Task: estimate the r2SCAN+rVV10 result for the silver uranium chloride Ag5UCl12 (P-1, No. 2).
Answer: plasma frequency ωp 0.34 eV, rms electron group velocity at EF 0.89 ×10⁵ m/s, ρλ 435 ×10⁻¹⁶ Ω m², minimum plasma frequency 0.15 eV, largest principal plasma frequency 0.53 eV and ρλ along the most favorable axis 196 ×10⁻¹⁶ Ω m²

Q: What does r2SCAN+rVV10 give for BaAuVTe3 (P21/m)?
A: The formation energy is -0.9 eV per atom.

Task: estimate the DFT (r2SCAN) result for the zirconium silicide Zr2Si (I4/mcm, No. 140).
Answer: average Bader volume per Zr atom 18.2 Å³ and average Bader volume per Si atom 21.8 Å³

Task: estimate the r2SCAN+U result for CrCa2SbO6 (P21/c, No. 14).
Answer: linear pressure coefficient of Eg 19.2 meV/GPa, calculated dE_g/d ln V -3.39 eV, calculated dE_g^dir/d ln V -3.41 eV, logarithmic derivative of the magnetic moment with respect to volume 0.13 and K 177 GPa

Task: estimate the r2SCAN+rVV10 result for the lithium thallium neptunium selenide LiTlNpSe3 (Cmcm, No. 63).
Answer: effective density of states in the valence band at 300 K 1e+20 cm^-3, valence-band separation Ev1 − Ev2 within the VBM spin channel 0.00 eV and energy separation between the spin-up and spin-down valence-band maxima 0.18 eV

Task: estimate the DFT (r2SCAN) result for CuBiLaBaO5 (P4mm, No. 99).
Answer: convex hull distance ΔE_hull 82 meV/atom, cohesive energy 5.10 eV per atom, volumetric mass density 7.17 g cm⁻³ and formation energy with SOC -2.118 eV per atom

Task: estimate the DFT (r2SCAN) result for the Zr-Ti-Cu compound ZrTiCu (P4/mmm, No. 123).
Answer: spectral width of the indefinite-permittivity range 0.00 eV and average interband contribution to Im(ε) in the 800–2500 nm range 47

Task: estimate the r2SCAN+U+rVV10 shifted to the HSE06 gap result for TiCsI2Cl (Cmcm, No. 63).
Answer: calculated onset energy in excess of the band gap Eg 0.93 eV, photon energy at which the direct absorption coefficient reaches 10 μm⁻¹ 4.15 eV, direct-transition absorption coefficient α(589 nm) 0.00 per μm and photovoltaic efficiency limit of a 0.5 μm film from direct optical transitions 1.8 %

Q: What does r2SCAN+rVV10 give for Cs3KPo2 (P-4m2)?
A: The calculated direct gap Eg^dir is 1.75 eV and the calculated Eg (with SOC) is 1.18 eV.

Q: What does DFT (r2SCAN) give for the Co-Pd compound Co2Pd (I4/mmm, No. 139)?
A: The absorption cross section per unit volume of a small sphere in water from 400 to 700 nm is 16 μm²/μm³ and the absorption cross section per unit volume of a small sphere in water from 700 to 1350 nm is 3.9 μm²/μm³.

Task: estimate the DFT (r2SCAN) result for the Pd-Ag-Bi compound Pd8Ag2Bi (C2/m, No. 12).
Answer: ε1 at 633 nm -8.3 and Im(ε) at 633 nm 20

Task: estimate the r2SCAN+rVV10 result for CaLi2At4 (C2/m, No. 12).
Answer: Li-site Vzz 0.035 ×10²¹ V/m², EFG asymmetry (Li) 0.59, magnitude of the Li quadrupole coupling constant 0.034 MHz, highest-frequency Li NQR line 0.018 MHz, Ca-site Vzz -0.53 ×10²¹ V/m² and EFG asymmetry (Ca) 0.17

Q: What does DFT (r2SCAN) give for Eu2ClF3 (P-4m2, No. 115)?
A: The electron effective mass is 0.50 m₀.

Task: estimate the r2SCAN shifted to the HSE06 gap result for Na6Cl5F (C2/m, No. 12).
Answer: n∞ 1.56, high-frequency relative permittivity 2.43, refractive index n (λ = 589 nm) 1.57, birefringence Δn at long wavelengths 0.000, Δn(589 nm) 0.000 and Abbe no. 51

Q: What does r2SCAN+U give for Fe7MnCaSr7O24 (R3m, No. 160)?
A: The logarithmic derivative of the magnetic moment with respect to volume is 0.32 and the K is 165 GPa.

Q: What does DFT (r2SCAN) give for Y3Mg3CuAgGa (P-6)?
A: The interband part of Im ε(ω) at a photon energy of 3 eV is 6.7 and the interband part of Im ε(ω) at a photon energy of 5 eV is 6.0.